First-principles data

compound & case & functional & remark & result \\
\hline
MgCp2 adsorbed on Mo(110), with half a layer of O in threefold hollows (2×1) & intact molecule, surface coverage 0.89 nm^-2 & r2SCAN+rVV10 & partly dissociated, with a bond stretched by over 18% & shortest C-Mo bond length between adsorbate and surface 2.40 Å; shortest H-Mo bond length between adsorbate and surface 2.12 Å; shortest Mg-O bond length between adsorbate and surface 2.05 Å; largest change in Mg–C bond distance upon adsorption 1.309 Å; largest change in C-C bond length on adsorption -0.046 Å; largest change in C–H bond distance upon adsorption 0.024 Å \\
(0001)-oriented crystalline SiO$_2$ (α-quartz) with 9.7 geminal surface hydroxyls per nm² & C atom (in C12H33HfN4; bonded to 2 H, N and C; C-N 1.45 Å, C-C 1.53 Å; one of 3 alike) of reacted Hf(NEtMe)4 (turned into C12H33HfN4 (with H from the slab, on O)), 0.70 nm⁻² coverage & r2SCAN ΔSCF on r2SCAN+rVV10 geometries & not checked against measurements; other products may be lower & shift in C 1s core binding energy relative to carbon attached to 2 H, N and another C in Hf(NMeEt)4 gas -0.19 eV; initial-state part of the C 1s shift (relative to C bonded to 2 H, N and C in gaseous Hf(NEtMe)4) 0.42 eV; final-state (screening) part of the C 1s shift (relative to C bonded to 2 H, N and C in gaseous Hf(NEtMe)4) -0.61 eV \\
wurtzite AlN alloyed with Gd at 8.33% of the cation sites & (0001) growth plane, -2% biaxial strain, one quasi-random Al$_{44}$Gd$_4$N$_{48}$ simulation cell, free of domain walls & r2SCAN+rVV10 & this method missed its lab check & effective thin-film piezoelectric coefficient d$_{33}$,f (substrate-clamped, along the surface normal) 3.23 pm/V \\
CH$_2$NH$_2$(ads) → CHNH$_2$(ads) + H(ads) on the Ru(0001) surface & - & harmonic transition-state theory on RPBE//rev-vdW-DF2 & - & 200 °C forward rate constant, log10(k/s⁻¹) 10.3; 300 °C forward rate constant, log10(k/s⁻¹) 10.8; 400 °C forward rate constant, log10(k/s⁻¹) 11.1; log10 of the reverse rate constant in s⁻¹ at 300 °C, per site at unit coverages 8.2 \\
amorphous InGaZnO4 (cooled at 270 K/ps) & O atom (bonded to 2 In and 1 Ga; 3.79 Å from the defect) at interstitial H (charge -1; as a hydroxyl; nearest metals Zn at 2.6 Å, In at 2.7 Å, In at 2.7 Å, In at 2.7 Å and In at 2.9 Å) & r2SCAN meta-GGA & such values missed their lab check; a learned potential made the glass; it may ionize in a larger cell; metals trap two of the electrons, and in HSE06 such forms are almost never as stable as charge +1 & oxygen-17 quadrupolar coupling C_Q 4.55 MHz; EFG asymmetry parameter η 0.28 \\
Mg at the Σ11 (113)[1-10] symmetric tilt grain boundary in fcc Cu & substituting for Cu, 3.14 solute atoms per nm² & LAK + Landauer transport & the same calculation in r2SCAN missed its lab check on pure metals' clean boundaries; may not be converged & change in specific resistance relative to the clean grain boundary 0.0274 fΩ m²; RA product 0.0945 fΩ m²; mean electron reflectance 9.65 %; G/A (Landauer) 1.022 ×10¹⁵ S/m² \\
polar orthorhombic (Pca21) Hf$_{0.5}$Zr$_{0.5}$O$_2$ with Sc on 6.25% of the cation sites and compensating vacancies on 1.56% of the O sites & (001) film, -2% biaxial strain, one Hf$_{15}$Zr$_{15}$Sc$_2$O$_{63}$ SQS & r2SCAN meta-GGA & not checked against measurements & average clamped static dielectric constant 21.8; ε$_{zz}$^S (static, z along the film normal) 24.2; one third of the trace of the optical dielectric tensor 4.84; static k value along the long a-axis at fixed strain 19.0; clamped static relative permittivity along b 22.3; κ along the polar axis c (static, fixed strain) 24.2 \\
bare Si(100), with buckled dimers (p(2×2)) & reaction Si3H8 → Si2H5* + SiH3*, 1.18 nm² cell & rev-vdW-DF2//r2SCAN+rVV10 & r2SCAN+rVV10 missed its lab check on barriers; a higher saddle may lie on the way; a lower path may exist & ΔE$_{TS}$ (vs. separated reactants) -0.69 eV; max ΔE‡ from a minimum on the path 1.58 eV \\